First-principles data

Compound & System & Theory & Remark & Result \\
\hline
reaction Ti(CH3)Cp2* → TiCp2* + CH3* on Si-terminated C54-TiSi2(111) & - & r2SCAN+rVV10//rev-vdW-DF2 & the same calculation in rev-vdW-DF2 missed its lab check; no saddle, as the path falls straight to the products & top of the proposed energy profile, referenced to the adsorbed reactant 0.26 eV \\
Cp ligand loss from Al(CH$_{3}$CH(CH$_{2}$)CH$_{3}$)2(Cp)* to give Al(CH$_{3}$CH(CH$_{2}$)CH$_{3}$)2* and adsorbed Cp on the Al/Ni-terminated (110) surface of NiAl & - & r2SCAN+rVV10//rev-vdW-DF2 & the same calculation in rev-vdW-DF2 missed its lab check; no saddle, as the path falls straight to the products; the top lies below the separated reactants or products & top of the proposed energy profile, referenced to the adsorbed reactant -0.18 eV; top of the proposed energy profile, with the gas-phase reactant as the zero of energy -1.48 eV \\
AlH$_{2}$Cl* dissociation to AlH$_{2}$* + Cl* at the (110) surface of molybdenum & - & optB88-vdW//rev-vdW-DF2 & the same calculation in rev-vdW-DF2 missed its lab check; no saddle, as the path falls straight to the products & top of the proposed energy profile, referenced to the adsorbed reactant 0.01 eV; top of the proposed energy profile, with the gas-phase reactant as the zero of energy -3.00 eV \\
the reaction Al(CH3)3* → Al(CH3)2* + CH3* on Al-terminated Al3Ti(110) & - & rev-vdW-DF2 & this method missed its lab check; no saddle, as the path falls straight to the products; further bonds break past the saddle; the top lies below the separated reactants or products & top of the proposed energy profile, referenced to the adsorbed reactant -0.04 eV; top of the proposed energy profile, with the gas-phase reactant as the zero of energy -0.98 eV \\
surface reaction SiH$_{3}$SiH$_{2}$_ads → SiH$_{3}$_ads + SiH$_{2}$_ads on tetragonal WSi$_{2}$(112), Si termination & - & RPBE//rev-vdW-DF2 & no saddle, as the path falls straight to the products & top of the proposed energy profile, referenced to the adsorbed reactant 0.54 eV \\
the reaction Ru(dmpd)* → Ru* + dmpd* on Ru(10-11) & dmpd: 2,4-dimethylpentadienyl & RPBE//rev-vdW-DF2 & no saddle, as the path falls straight to the products & top of the proposed energy profile, referenced to the adsorbed reactant 0.58 eV \\
the reaction Al(CH3CH(CH2)CH3)2(Cp)* → Al(CH3CH(CH2)CH3)2* + (Cp)* on Al-terminated θ-CuAl2(001) & - & r2SCAN+rVV10//rev-vdW-DF2 & the same calculation in rev-vdW-DF2 missed its lab check; an earlier saddle may be higher; no saddle was found on the path & top of the proposed energy profile, referenced to the adsorbed reactant 0.03 eV; top of the proposed energy profile, with the gas-phase reactant as the zero of energy -1.25 eV \\
the reaction Co(CO)2* → Co(CO)* + CO* on Co/Si-terminated CoSi2(110) & - & r2SCAN+rVV10//rev-vdW-DF2 & the same calculation in rev-vdW-DF2 missed its lab check; no saddle was found on the path & top of the proposed energy profile, referenced to the adsorbed reactant 0.19 eV \\
formation of surface-bound cyclopentadienyl and SiH$_{2}$ from adsorbed cyclo[CH(SiH$_{2}$)CHCHCHCH] on the Si termination of tetragonal MoSi$_{2}$(112) & - & rev-vdW-DF2 & this method missed its lab check; the surface itself rearranges; no saddle, as the path falls straight to the products & top of the proposed energy profile, referenced to the adsorbed reactant 0.99 eV \\
Al(CH$_{3}$CH(CH$_{2}$)CH$_{3}$)(CH$_{3}$)* → Al(CH$_{3}$)* + CH$_{3}$CH(CH$_{2}$)CH$_{3}$* on the Al-terminated γ-TiAl(110) surface & - & rev-vdW-DF2 & this method missed its lab check; no saddle, as the path falls straight to the products & top of the proposed energy profile, referenced to the adsorbed reactant 0.04 eV \\
Al(C$_{2}$H$_{5}$)$_{2}$Br* dissociation to Al(C$_{2}$H$_{5}$)Br* + C$_{2}$H$_{5}$* on Al$_{3}$Ta(110)-Al & - & optB88-vdW//rev-vdW-DF2 & the same calculation in rev-vdW-DF2 missed its lab check; no saddle was found on the path; the top lies below the separated reactants or products & top of the proposed energy profile, referenced to the adsorbed reactant 0.03 eV; top of the proposed energy profile, with the gas-phase reactant as the zero of energy -1.70 eV \\
surface reaction Rh(CH$_{2}$CHCH$_{2}$)(CO)_ads → Rh(CO)_ads + CH$_{2}$CHCH$_{2}$_ads over Rh(211) & - & optB88-vdW//rev-vdW-DF2 & the same calculation in rev-vdW-DF2 missed its lab check; no saddle, and the path may rise further & top of the proposed energy profile, referenced to the adsorbed reactant 0.00 eV \\
dissociation of adsorbed Al(CH$_{3}$CH(CH$_{2}$)CH$_{3}$)(acac) into adsorbed Al(CH$_{3}$CH(CH$_{2}$)CH$_{3}$) and adsorbed acac on the Al/Rh-terminated RhAl(110) surface & acac: acetylacetonate & rev-vdW-DF2 & this method missed its lab check; no saddle was found on the path & top of the proposed energy profile, referenced to the adsorbed reactant 1.27 eV \\
the reaction Ni(dmap)* → Ni* + dmap* on Ni(111) & dmap: 1-dimethylamino-2-propoxide & r2SCAN+rVV10//rev-vdW-DF2 & the same calculation in rev-vdW-DF2 missed its lab check; close to its periodic image, so may depend on the cell's size; no saddle, as the path falls straight to the products & top of the proposed energy profile, referenced to the adsorbed reactant 0.61 eV \\
reaction W(Cp)* → W* + (Cp)* on W(110) & - & r2SCAN+rVV10//rev-vdW-DF2 & the same calculation in rev-vdW-DF2 missed its lab check; no saddle, and the path may rise further & top of the proposed energy profile, referenced to the adsorbed reactant 0.14 eV \\
elementary step SiCl2CH2CHCH2* → SiClCH2CHCH2* + Cl* on the Si-terminated (011) surface of MnP-type RhSi (axes b < a < c) & - & optB88-vdW//rev-vdW-DF2 & the same calculation in rev-vdW-DF2 missed its lab check; no saddle, as the path falls straight to the products & top of the proposed energy profile, referenced to the adsorbed reactant 0.04 eV \\
HBr* + * → Br* + H* on Si-terminated Mo$_{5}$Si$_{3}$(110), with * a surface site & - & optB88-vdW//rev-vdW-DF2 & the same calculation in rev-vdW-DF2 missed its lab check; no saddle was found on the path & top of the proposed energy profile, referenced to the adsorbed reactant 0.00 eV; top of the proposed energy profile, with the gas-phase reactant as the zero of energy -0.34 eV \\
Al(CH$_{3}$)$_{2}$Cl* → Al(CH$_{3}$)$_{2}$* + Cl* on Al/Co-terminated CoAl(110) & - & optB88-vdW//rev-vdW-DF2 & the same calculation in rev-vdW-DF2 missed its lab check; it probably has a faster way to split; no saddle was found on the path & top of the proposed energy profile, referenced to the adsorbed reactant 0.00 eV; top of the proposed energy profile, with the gas-phase reactant as the zero of energy -1.54 eV \\
dissociation of adsorbed cyclo[C(CH$_{2}$CH$_{3}$)(SiH)CHCHCHCH] into adsorbed EtCp and SiH on the Si-terminated IrSi(011) surface (lattice parameters b < a < c) & - & optB88-vdW//rev-vdW-DF2 & the same calculation in rev-vdW-DF2 missed its lab check; no saddle, as the path falls straight to the products & top of the proposed energy profile, referenced to the adsorbed reactant 0.58 eV \\
formation of Mo(NH)* and (CH$_{3}$)$_{3}$CNH* from Mo((CH$_{3}$)$_{3}$CNH)(NH)* on the Mo/N-terminated (001) facet of β-phase Mo$_{2}$N & - & RPBE//rev-vdW-DF2 & no saddle was found on the path & top of the proposed energy profile, referenced to the adsorbed reactant 1.31 eV \\
Al(CH$_{3}$)$_{3}$I* fragmentation step giving Al(CH$_{3}$)$_{2}$I* + CH$_{3}$* on an Al$_{3}$Sc(111) slab with an Al/Sc mixed termination & - & r2SCAN+rVV10//rev-vdW-DF2 & the same calculation in rev-vdW-DF2 missed its lab check; an adsorbate has partly split; no saddle, as the path falls straight to the products & top of the proposed energy profile, referenced to the adsorbed reactant 0.46 eV \\
the reaction Zn(Me-amd)* → Zn* + Me-amd* on Ir(111) & Me-amd: N,N'-dimethylacetamidinate & RPBE//rev-vdW-DF2 & no saddle was found on the path & top of the proposed energy profile, referenced to the adsorbed reactant 0.00 eV \\
reaction Ti(N(CH3)2)2(NH3)Cl* → Ti(N(CH3)2)2Cl* + NH3* on N/Ti-terminated TiN(100) & - & optB88-vdW//rev-vdW-DF2 & the same calculation in rev-vdW-DF2 missed its lab check; no saddle was found on the path & top of the proposed energy profile, referenced to the adsorbed reactant 0.32 eV \\
AlH(CH$_{3}$)Cl* → Al(CH$_{3}$)Cl* + H* on Al/Ir-terminated IrAl(110) & - & r2SCAN+rVV10//rev-vdW-DF2 & the same calculation in rev-vdW-DF2 missed its lab check; a bond is so stretched that an adsorbate may be little more than its pieces; no saddle was found on the path & top of the proposed energy profile, referenced to the adsorbed reactant 0.23 eV \\
CoI$_{2}$* dissociation to CoI* + I* at the (0001) surface of cobalt & - & RPBE//rev-vdW-DF2 & no saddle was found on the path & top of the proposed energy profile, referenced to the adsorbed reactant 0.18 eV \\
CH$_{3}$CHCH$_{2}$* ⟶ CH$_{2}$CHCH$_{2}$* + H* at the Si-terminated (011) facet of PtSi (lattice constants b < a < c) & - & RPBE//rev-vdW-DF2 & no saddle, as the path falls straight to the products & top of the proposed energy profile, referenced to the adsorbed reactant 1.11 eV; top of the proposed energy profile, with the gas-phase reactant as the zero of energy 0.01 eV \\
H loss from AlH(CH$_{3}$)$_{2}$F* to give Al(CH$_{3}$)$_{2}$F* and H* on the Al-terminated (100) facet of RuAl already carrying 13.0 F adatoms per nm² & lateral cell area: 1.07 nm² & RPBE//rev-vdW-DF2 & the surface itself rearranges; the layer rearranges into a higher form than its reference, and a lower one may exist; no saddle, and the path may rise further; the top lies below the separated reactants or products & top of the proposed energy profile, referenced to the adsorbed reactant 0.54 eV \\
SiF$_{2}$I* → SiFI* + F* on Co/Si-terminated CoSi(100) & - & RPBE//rev-vdW-DF2 & no saddle was found on the path & top of the proposed energy profile, referenced to the adsorbed reactant 0.66 eV \\